{"compound": "hydroxylated (101) face of α-cristobalite SiO2 with 4.9 OH nm⁻² present as single silanols", "system": "band of the rock of CH3 bonded to Si (mixed with the antisymmetric Si-C stretch of CH3 bonded to Si; the 2nd highest in wavenumber of 3 such; 2 modes per cell) at the reacting site before the step O-SiMe3* + Sn(NMe2)4 → O-Sn(NMe2)3* + SiMe3(NMe2) (earlier: SiMe3(NMe2) binds at O-H and loses NMe2 as HNMe2), simulation cell of 1.6 nm²", "method": "rev-vdW-DF2", "remark": "such values missed their lab check in r2SCAN+rVV10", "intensity-weighted harmonic frequency ΣI_iω_i/ΣI_i [cm-1]": 748}
{"compound": "amorphous InGaZnO4 with a surface OH density of 6.9 nm⁻²", "system": "gain peak (mostly the umbrella of CH3 bonded to Si) in the infrared difference spectrum (after less before, reacting groups only, field normal to the surface, 20 cm-1 line width) of the step O-H* + O-SiMe2(NMe2)* → (O)2SiMe2* + HNMe2 (earlier: SiMe2(NMe2)2 binds at O-H and loses NMe2 as HNMe2), simulation cell of 1.2 nm²", "method": "r2SCAN+rVV10", "remark": "such values missed their lab check in r2SCAN+rVV10; one small patch, and a learned potential made the glass; the product may have lower forms", "harmonic vibrational frequency [cm-1]": 1243}
{"compound": "p(2×2) buckled-dimer reconstruction of clean Si(100)", "system": "band of the bend of CH bonded to two C and Hf (mixed with the C-C stretch of CH bonded to two C and Hf; the 4th highest in wavenumber of 6 such; 2 modes per cell) at the reacting site after the step HfCp(NMe2)3 → Hf(C5H5)(NMe2)2* + NMe2*, simulation cell of 1.2 nm²", "method": "rev-vdW-DF2", "remark": "the product may have lower forms", "intensity-weighted harmonic frequency ΣI_iω_i/ΣI_i [cm-1]": 1004}
{"compound": "zinc-blende SiGe", "space_group": "F-43m", "system": "P on Ge's site next to interstitial O, an ordered alloy, charge +1, Cs symmetry, local vibrational mode: the highest of 7, mainly a stretch of Si-O", "method": "PBEsol at r2SCAN's lattice", "harmonic mode frequency ω (64-site supercell, Brillouin zone sampled at one point) [cm-1]": 983}
{"compound": "bare Mo(110)", "system": "gain peak (mostly the umbrella of CH3 bonded to three Mo) in the infrared difference spectrum (after less before, reacting groups only, field normal to the surface, 20 cm-1 line width) of the step OMe* → O* + CH3* (earlier: OMe is adsorbed alone), 1.1 nm² cell", "method": "r2SCAN+rVV10", "remark": "such values missed their lab check in r2SCAN+rVV10; the product may have lower forms", "harmonic vibrational frequency [cm-1]": 1294}
{"compound": "hydroxyl-covered (0001) face of alpha-Al2O3 with 15.3 bridged OH groups/nm²", "system": "band of the bend of OH bonded to two Al (mixed with the bend of CH bonded to two C; the 4th highest in wavenumber of 4 such; one mode per cell) at the reacting site after the step O-H* + Hf(MeCp)2Me(OMe) → O-Hf(MeCp)2(OMe)* + CH4, simulation cell of 1.4 nm²", "method": "rev-vdW-DF2", "remark": "such values missed their lab check in r2SCAN+rVV10; the product may have lower forms; less sure, as it couples to atoms that were held", "harmonic vibrational frequency [cm-1]": 605}
{"compound": "β-phase Si3N4 (0001) surface with areal densities of 6.0 OH/nm² and 6.0 NH/nm²", "system": "band of the antisymmetric deformation of CH3 bonded to N (mixed with the umbrella of CH3 bonded to N; 12 modes per cell) at the reacting site after the step O-H* + Hf(NMe2)4 → O-Hf(NMe2)3* + HNMe2, simulation cell of 1.5 nm²", "method": "r2SCAN+rVV10", "remark": "such values missed their lab check in r2SCAN+rVV10; the product may have lower forms", "intensity-weighted harmonic frequency ΣI_iω_i/ΣI_i [cm-1]": 1478, "harmonic frequency with H replaced by D [cm-1]": 1066}
{"compound": "amorphous HfO2 with 6.7 OH per nm²", "system": "band of the O-H stretch of weakly hydrogen-bonded OH bonded to two Hf (one mode per cell) at the reacting site after the step O-H* + O-HfCl3* → (O)2HfCl2* + HCl (earlier: HfCl4 binds at O-H and loses Cl as HCl), 1.2 nm² cell", "method": "DFT-PBEsol", "remark": "such values missed their lab check in r2SCAN+rVV10; one small patch, and a learned potential made the glass; the product may have lower forms", "harmonic vibrational frequency [cm-1]": 3450}